Crystal, Symmetry, Case, Theory, Remark, E_f [eV]
Cd2SbPS6, -, "neutral Sb_Cd in a sheet, pure-element reservoirs, 30-atom supercell", SevenNet-l3i5 (machine-learned potential), -, 0.58
Ni3Au2Cd3, Pmmm, "neutral Au vacancy (next to 4 Cd and 8 Ni), 32-atom cell, from the pure elements", r2SCAN+rVV10, doubtful: it includes the strain energy of another functional's geometry, 1.75
TaNb5N6, Pmm2, "neutral N vacancy (site 1 of 4), 24-atom cell, from the pure elements", GGA-PBEsol, -, 5.01
1T-HfS2, "P-3m1, trigonal", "neutral Li_i, -1% biaxial (0001) strain, 27-atom supercell, Hf-rich conditions", GGA-PBEsol, doubtful: it includes the strain energy of another functional's geometry, -1.78
Cd3SeTe2, "C2, monoclinic", "neutral Te_Cd (next to 2 Se and 2 Te), pure-element reservoirs, 24-atom supercell", PET-OMat-S (machine-learned potential), -, 1.75
PbSnO2, P4mm, "neutral Pb vacancy, 32-atom cell, from the pure elements", rev-vdW-DF2, -, 3.15
Ni3Fe, "I4/mmm, tetragonal", "neutral V_Ni (site 2 of 2), 32-site supercell, μ_Ni at the Ni-rich limit", PET-OMat-S (machine-learned potential), -, 1.77
SnSiGe2, "R3m, rhombohedral", "neutral Si_Ge (next to 3 Si and 1 Sn), pure-element reservoirs, 28-atom supercell", GGA-PBEsol, -, 0.14
spinel ZnAl2S4, -, "neutral V_Al, pure-element reservoirs, 28-atom supercell", GGA-PBE, -, 6.20
Zn2SeTe, "P3m1, trigonal", "neutral Se_i, (0001) biaxial strain ε = +3%, 36-atom cell, relative to the pure elements", optB88-vdW, doubtful: it includes the strain energy of another functional's geometry, 1.81
ScTaMo4, "F-43m, cubic", "neutral V_Mo, pure-element reservoirs, 24-atom supercell", GGA-PBE, -, 2.89
Ga5P2As3, "I-4m2, tetragonal", "neutral V_Ga (next to 4 P), pure-element reservoirs, 30-atom supercell", MACE-MPA-0 (machine-learned potential), -, 3.09
GeSe, "Pnma, orthorhombic", "neutral V_Ge, +2% biaxial (100) strain, 32-atom supercell, Se-rich conditions", GGA-PBE, doubtful: it includes the strain energy of another functional's geometry, 1.15
SnPtS4, "P2/m, monoclinic", "neutral V_S (next to 2 Pt and 1 Sn), biaxial ε∥ = -2.25% in (001) (parent hex. {10-10}), 24 atoms per cell, pure-element chemical potentials", r2SCAN+rVV10, doubtful: it includes the strain energy of another functional's geometry, 2.07
CaBe2Ge2, "P4/nmm, tetragonal", "neutral Ca_i, pure-element reservoirs, 30-atom supercell", GGA-PBE, -, 4.26
zinc blende SiC, -, "neutral V_Si, 54-site supercell, μ_C at the C-rich limit", LDA, -, 7.42
WRu, "P-6m2, hexagonal", "neutral W_Ru, 36-site supercell, μ_Ru at the Ru-rich limit", RPBE, doubtful: it includes the strain energy of another functional's geometry, 0.97
Y2InCu, P4/mmm, "neutral Cu vacancy, 32-atom cell, from the pure elements", r²SCAN, -, 0.73
W3MoS8, "Imm2, orthorhombic", "neutral V_S (site 2 of 4), pure-element reservoirs, 24-atom supercell", GGA-PBE, doubtful: it includes the strain energy of another functional's geometry, 2.94
Mg3PdCu8, "P-4m2, tetragonal", "neutral V_Mg (next to 12 Cu, 2 Mg and 2 Pd), pure-element reservoirs, 24-atom supercell", GGA-PBEsol, -, 2.33
h-MgO, P63/mmc, "neutral Mg vacancy, 32-atom cell, Mg-rich", PBE+D3(BJ), doubtful: it includes the strain energy of another functional's geometry, 9.01
MoSiC2, P63mc, "neutral C vacancy (next to 1 Mo and 3 Si), 32-atom cell, from the pure elements", GGA-PBEsol, -, 1.37
Si6Ge5Sn, P1, "neutral Si vacancy (site 3 of 6), 24-atom cell, from the pure elements", GGA-PBE, doubtful, 1.75
InGaZnO4, "Imma, orthorhombic", "neutral V_O (next to 2 Ga, 1 In and 1 Zn), pure-element reservoirs, 28-atom supercell", PBE+D3, doubtful: it includes the strain energy of another functional's geometry, 4.32
AlGaAs2, Cm, "neutral As vacancy (site 1 of 4), 36-atom cell, from the pure elements", r²SCAN, doubtful: it includes the strain energy of another functional's geometry, 3.89
GeSi2O6, "C2, monoclinic", "neutral Si_Ge, pure-element reservoirs, 36-atom supercell", GGA-PBEsol, -, -3.63
HfGeO4, "I4_1/a, tetragonal", "neutral V_Hf, pure-element reservoirs, 24-atom supercell", MACE-MPA-0 (machine-learned potential), -, 15.97
Si, "P-1, triclinic", "neutral V_Si (site 3 of 4), pure-element reservoirs, 32-atom supercell", PET-OMAD-S (machine-learned potential), -, 2.52
Ni3Zn2Al, "P4/mmm, tetragonal", "neutral V_Ni (14-fold site), pure-element reservoirs, 24-atom supercell", LDA, doubtful: it includes the strain energy of another functional's geometry, 1.41
MoAl5, "P6_322, hexagonal", "neutral V_Mo, 48-site supercell, μ_Mo at the Mo-rich limit", r²SCAN, doubtful, 3.33
Ir2PtPdSi4, Pm, "neutral Pt-on-Pd antisite, 32-atom cell, from the pure elements", MS2, doubtful: it includes the strain energy of another functional's geometry, -0.32
orthorhombic BaTiO3, -, "neutral F_i, pure-element reservoirs, 30-atom supercell", GGA-PBE, -, 0.84